r²SCAN+rVV10 run on NaAlSe₂ [I4̄, No. 82], spin polarisation off finished: E_f = -1.11 eV/atom